Simulation summary

formula  space group  case  theory  remark  result
V_O in a-In-Ga-Zn-O (In:Ga:Zn = 3:1:2)  -  mean of 4 O sites, each with 2 In + 1 Ga nearest neighbours  HSE  a learned potential made the glass; probably too shallow; leaves out levels buried in the valence band; some of its traps are shallow in r2SCAN, and may ionise in a larger cell  occupied Kohn–Sham defect level relative to the CBM, q = 0 -0.92 eV
the reaction SiH3N(CH3)2* → SiH2N(CH3)2* + H* on Si-terminated TaSi2(10-12)  -  -  r²SCAN+rVV10//rev-vdW-DF2  not checked against measurements  ΔE_rxn (species adsorbed separately) -0.51 eV
a-In–Ga–Zn–O with cation ratio In:Ga:Zn = 2:2:1  -  Zn atom (bonded to 4 O; 3.57 Å from the defect) at interstitial H (charge -1; as a hydroxyl; nearest metals Zn at 2.5 Å, In at 2.7 Å, In at 2.8 Å, Ga at 2.9 Å and Zn at 2.9 Å)  LAK on r²SCAN geometries  such values missed their lab check; a learned potential made the glass; it may ionize in a larger cell; metals trap two of the electrons, and in HSE06 such forms are almost never as stable as charge +1; includes a lasting rearrangement of the glass  zinc-67 quadrupolar coupling C_Q -11.8 MHz
alpha-quartz silicon dioxide  P3221, no. 154  C_O-P_Si complex, charge 0, spin 1/2, about C1 symmetry, nucleus: O with 2 Si at 1.60 to 1.63 Å, 2.85 Å from the atom with the most spin  DD-PBE0 on HSE06 geometries  -  isotropic hyperfine parameter a for ¹⁷O -1.22 MHz; oxygen-17 anisotropic hyperfine constant b, defined by A∥ = a + 2b -1.38 MHz; nuclear quadrupole coupling constant of ¹⁷O -5.35 MHz; Voronoi spin population of the atom 0.008 electrons
ionizing electron–CF3CO collision in the gas phase that yields the CF3 cation, a neutral CO fragment and 2 free electrons  -  parent molecule: trifluoroacetyl radical  CCSD(T)//ωB97X-D3(BJ)  not checked against measurements  0 K thermochemical threshold energy 9.24 eV
five-coordinate site of α-AlF3(01-12)  -  ligand transfer F* + SiHCl(CH3)2 → Cl* + SiHF(CH3)2, which hands Cl to a top Al atom (originally bonded to 5 F), A = 1.92 nm² per surface cell  rev-vdW-DF2//r²SCAN+rVV10  r2SCAN+rVV10 missed its lab check on barriers  activation energy from the adsorbed state 0.61 eV; transition-state energy relative to the separated reactants -0.32 eV; Ea,rev (from the adsorbed products) 0.39 eV
ferroelectric LN  -  Cu_Li  r²SCAN  the spin is unsure  number of unpaired spins in charge state +4 0.0; number of unpaired spins in charge state +3 1; number of unpaired spins in charge state +2 2; number of unpaired spins in charge state +1 1; number of unpaired spins in charge state 0 0.0; Cu local moment for q = +3 (PAW sphere) 0.44 μB
cubic (B1) AlN with 4.17% cation-site Ca and 4.17% anion-site O substitution  -  fully relaxed, single Al46Ca2N46O2 SQS  GGA-PBEsol  the same calculation in r2SCAN+rVV10 missed its lab check  relative energy (wurtzite phase = 0) 223.8 meV per formula unit